TiFe in Pm-3m was studied in DFT (r2SCAN), where its bulk modulus K equals 207 GPa.

Ta2Ni3Ga in P63/mmc was studied in DFT (r2SCAN), where its bulk modulus K equals 220 GPa.

Within DFT (r2SCAN), NiRhAl2 in P4/mmm is found to have a bulk modulus K of 194 GPa.

Within DFT (r2SCAN), Mn2Fe3Al4 in I4/mmm is found to have a bulk modulus K of 120 GPa.

La3Ta2N6 in I4/mmm was studied in DFT (r2SCAN), where its bulk modulus K equals 172 GPa.

Within r2SCAN+U, Ti2VO5 in C2/c is found to have a bulk modulus K of 189 GPa.

orthorhombic MgB12C2 was studied in DFT (r2SCAN), where its bulk modulus K equals 234 GPa.

Within r2SCAN+rVV10, CaAuAs in P63/mmc is found to have a bulk modulus K of 72 GPa.

TaVP in Pnma was studied in DFT (r2SCAN), where its bulk modulus K equals 241 GPa.

Mn5O8 in C2/m was studied in r2SCAN+U, where its bulk modulus K equals 157 GPa.

Within DFT (r2SCAN), YMn2GeC in Cmcm is found to have a bulk modulus K of 98 GPa.

Within r2SCAN+U, ScVO3 in Ibca is found to have a bulk modulus K of 195 GPa.

V5Cr in P-3m1 was studied in DFT (r2SCAN), where its bulk modulus K equals 116 GPa.

Within DFT (r2SCAN), Y4MnGa12 in Im-3m is found to have a bulk modulus K of 80 GPa.

Within DFT (r2SCAN), MnCo5Ga6 in Immm is found to have a bulk modulus K of 165 GPa.

ZnBeGe2N4 in I-42m was studied in DFT (r2SCAN), where its bulk modulus K equals 202 GPa.